First-principles data

- Ba2AuZn (P4/mmm): r2SCAN electrons per atom (filled shells, Ba 5p) 6.0, band centre from the Fermi level (filled shells, Ba 5p) -14.21 eV, electrons per atom (filled shells, Au 5d) 9.9, band centre from the Fermi level (filled shells, Au 5d) -4.48 eV, electrons per atom (filled shells, Zn 3d) 10, band centre from the Fermi level (filled shells, Zn 3d) -7.26 eV
- Ba3Si3ON5Cl (Cc): r2SCAN electrons per atom (filled shells, Ba 5p) 5.9, band centre from the valence band top (filled shells, Ba 5p) -12.60 eV, electrons per atom (filled shells, Si 3p) 1.1, band centre from the valence band top (filled shells, Si 3p) -5.05 eV, electrons per atom (filled shells, O 2p) 5.2, band centre from the valence band top (filled shells, O 2p) -5.22 eV